Task: estimate the DFT (r2SCAN) result for RuNi2ScC [No. 123].
Answer: absolute value of eQV_zz/h at the nickel nucleus 7.41 MHz, highest ν_NQR(Ni) 3.71 MHz, EFG Vzz (Ru) -7.70 ×10²¹ V/m², η of the EFG at Ru 0.00, absolute value of eQV_zz/h at the ruthenium nucleus 85.6 MHz and highest ν_NQR(Ru) 25.7 MHz

Q: What does DFT (r2SCAN) give for Li2CaAl2Ge2 [R-3m]?
A: The absolute value of eQV_zz/h at the calcium nucleus is 0.413 MHz, the highest ν_NQR(Ca) is 0.089 MHz, the EFG Vzz (Al) is -0.13 ×10²¹ V/m², the η of the EFG at Al is 0.00, the absolute value of eQV_zz/h at the aluminum nucleus is 0.471 MHz and the highest ν_NQR(Al) is 0.141 MHz.

Task: estimate the DFT (r2SCAN) result for AuCoS2 [No. 166].
Answer: absolute value of eQV_zz/h at the sulfur nucleus 7.54 MHz and highest ν_NQR(S) 3.77 MHz

Q: What does DFT (r2SCAN) give for Zn2Co2La2C [No. 12]?
A: The absolute value of eQV_zz/h at the cobalt nucleus is 19.5 MHz, the highest ν_NQR(Co) is 4.01 MHz, the EFG Vzz (Zn) is 4.39 ×10²¹ V/m², the η of the EFG at Zn is 0.72, the absolute value of eQV_zz/h at the zinc nucleus is 12.9 MHz and the highest ν_NQR(Zn) is 3.58 MHz.

Task: estimate the DFT (r2SCAN) result for In2PtNiMg2Li2 [No. 115].
Answer: absolute value of eQV_zz/h at the indium nucleus 23.2 MHz and highest ν_NQR(In) 3.57 MHz

Q: What does r²SCAN+rVV10 give for CrHg2Cs2Br4 [No. 139]?
A: The absolute value of eQV_zz/h at the chromium nucleus is 10.5 MHz, the highest ν_NQR(Cr) is 5.27 MHz, the EFG Vzz (Br) is 18.1 ×10²¹ V/m², the η of the EFG at Br is 0.30, the absolute value of eQV_zz/h at the bromine nucleus is 135 MHz and the highest ν_NQR(Br) is 68.8 MHz.

Q: What does DFT (r2SCAN) give for CrNb3S6 [P6322]?
A: The absolute value of eQV_zz/h at the sulfur nucleus is 6.11 MHz and the highest ν_NQR(S) is 3.08 MHz.

Task: estimate the r²SCAN+U+rVV10 result for VTa2F12 [No. 2].
Answer: absolute value of eQV_zz/h at the vanadium nucleus 0.661 MHz and highest ν_NQR(V) 0.135 MHz